HSE06 predicts that the calcium scandium tin oxide Ca2Sc2Sn2O (I4/mmm) has a calculated band gap with spin-orbit coupling of 0.00 eV.

HSE06 predicts that RuSbTe (Pmn21) has a calculated band gap with spin-orbit coupling of 0.00 eV. Experiment gives RuSbTe (P21/c) a band gap of 0.5 eV.